Calculated properties

With RPBE//rev-vdW-DF2, we obtain for an adlayer of iPr-dad on Al-terminated NiAl(100) (1.49 nm² cell, iPr-dad: 1,4-diisopropyl-1,4-diazabutadiene) (remark: not checked against measurements) a mean adsorption energy per adsorbate (negative if bound) (0.7 per nm²) of -2.08 eV, a mean adsorption energy per adsorbate (negative if bound) (1.3 per nm²) of -1.93 eV and a mean adsorption energy per adsorbate (negative if bound) (2.0 per nm²) of -1.16 eV.

Calculations on an adlayer of dmbd on Al/Ru-terminated RuAl(110) (1.77 nm² cell, dmbd: 2,3-dimethylbutadiene) with rev-vdW-DF2 (remark: not checked against measurements; lies above a mixture of thinner and denser layers in rev-vdW-DF2) yield a mean adsorption energy per adsorbate (negative if bound) (2.8 per nm²) of -1.44 eV.

Calculations on a layer of adsorbed CH3 on aluminum-terminated Ni2Al3 (10-11) (surface cell area 1.21 nm²) with RPBE//rev-vdW-DF2 (remark: not checked against measurements; the surface itself rearranges; may be far too high, as forms that rebuild the surface were set aside) yield a mean adsorption energy per adsorbate (negative if bound) (11.6 per nm²) of -1.15 eV.

With optB88-vdW//rev-vdW-DF2, we obtain for an adlayer of vtms on Al/Cu-terminated θ-CuAl2(101) (1.88 nm² cell, vtms: vinyltrimethylsilane, SiC5H12) (remark: not checked against measurements; the surface itself rearranges) a mean adsorption energy per adsorbate (negative if bound) (3.2 per nm²) of -0.74 eV.